DFT results

Q: What does transition-state theory on optB88-vdW//r²SCAN+rVV10 give for the reaction [C4H9S]* + ZrCp(NMe2)3 → NMe2* + [C4H9S]Zr(C5H5)(NMe2)2 (ZrCp(NMe2)3 = (cyclopentadienyl)tris(dimethylamido)zirconium) at a full inhibitor layer of butanethiol (bound by BuSH + OH* → C4H9S* + H2O; 3.3 per nm²) on amorphous HfO₂ with 6.7 OH per 100 Å² of surface (1.19 nm² surface unit cell, gas-phase pressure of 10 Pa) (remark: not checked against measurements; from a constrained structure, not a true saddle; one patch of a glass that a learned potential made; with estimated vibrations)?
A: The base-10 logarithm of the per-site net rate in s⁻¹ at 150 °C, assuming no competing reactions is -9.6, the base-10 logarithm of the per-site net rate in s⁻¹ at 250 °C, assuming no competing reactions is -8.8 and the base-10 logarithm of the per-site net rate in s⁻¹ at 350 °C, assuming no competing reactions is -8.3.

Q: What does transition-state theory on optB88-vdW//r²SCAN+rVV10 give for the reaction [C2F3O2]* + Mo(CO)6 → [C2F3O2]Mo(CO)5* + CO at a full inhibitor layer of CF3COOH (bound by CF3COOH → C2O2F3* + ½ H2; 5.6 per nm²) on TiN (100), bare (1.78 nm² surface unit cell, gas-phase pressure of 10 Pa) (remark: not checked against measurements; from a constrained structure, not a true saddle; the final products' energy is unknown; with estimated vibrations)?
A: The base-10 logarithm of the per-site net rate in s⁻¹ at 150 °C, assuming no competing reactions is -79.3, the base-10 logarithm of the per-site net rate in s⁻¹ at 250 °C, assuming no competing reactions is -64.5 and the base-10 logarithm of the per-site net rate in s⁻¹ at 350 °C, assuming no competing reactions is -54.4.

Task: estimate the transition-state theory on optB88-vdW//r²SCAN+rVV10 result for the reaction O-H* + Ru(tmm)(CO)3 → O-Ru(CO)3(tmm·H)* (Ru(tmm)(CO)3 = tricarbonyl(trimethylenemethane)ruthenium) at a full inhibitor layer of (dimethylamino)trimethylsilane (bound by SiMe3(NMe2) + H* → SiC3H9* + C2H7N; 2.5 per nm²), less one molecule per cell, on α-cristobalite SiO₂(101) with 4.9 Q³ silanols per nm² (1.63 nm² surface unit cell, gas-phase pressure of 10 Pa) (remark: not checked against measurements; the product can fall back, so it assumes a further step that takes 1 s; with estimated vibrations).
Answer: base-10 logarithm of the per-site net rate in s⁻¹ at 150 °C, assuming no competing reactions -5.0, base-10 logarithm of the per-site net rate in s⁻¹ at 250 °C, assuming no competing reactions -6.7 and base-10 logarithm of the per-site net rate in s⁻¹ at 350 °C, assuming no competing reactions -7.8

Q: What does transition-state theory on rev-vdW-DF2//r²SCAN+rVV10 give for the reaction Ru(EtCp)2 → Ru(EtCp)* + EtCp* (Ru(EtCp)2 = bis(ethylcyclopentadienyl)ruthenium) at a full inhibitor layer of octylphosphonic acid (bound by OctPO3H2 → PC8H18O3* + ½ H2; 5.4 per nm²), less one molecule per cell, on bare (111) face of copper (1.48 nm² surface unit cell, gas-phase pressure of 10 Pa) (remark: not checked against measurements; a surface atom is drawn up, over an unknown barrier; an inhibitor lifts off the surface, over an unknown barrier; from a constrained structure, not a true saddle; includes a rearrangement of the surface; the final products' energy is unknown; the inhibitors move aside, over an unknown barrier; the reference layer relaxed to a lower form; with estimated vibrations)?
A: The base-10 logarithm of the per-site net rate in s⁻¹ at 150 °C, assuming no competing reactions is -51.0, the base-10 logarithm of the per-site net rate in s⁻¹ at 250 °C, assuming no competing reactions is -41.4 and the base-10 logarithm of the per-site net rate in s⁻¹ at 350 °C, assuming no competing reactions is -34.8.

Task: estimate the transition-state theory on optB88-vdW//r²SCAN+rVV10 result for the reaction [C2H5O]* + MoF6 → F* + [C2H5O]MoF5 at a full inhibitor layer of ethanol (bound by EtOH → C2H5O* + ½ H2; 6.7 per nm²) on bare (110) face of tungsten (1.48 nm² surface unit cell, gas-phase pressure of 10 Pa) (remark: not checked against measurements; from a constrained structure, not a true saddle; the adsorbed precursor is ionized, so this holds only at about one per cell; the top may be a constrained point on the way into the layer; with estimated vibrations).
Answer: base-10 logarithm of the per-site net rate in s⁻¹ at 250 °C, assuming no competing reactions -3.4, base-10 logarithm of the per-site net rate in s⁻¹ at 400 °C, assuming no competing reactions 0.0 and base-10 logarithm of the per-site net rate in s⁻¹ at 550 °C, assuming no competing reactions 1.2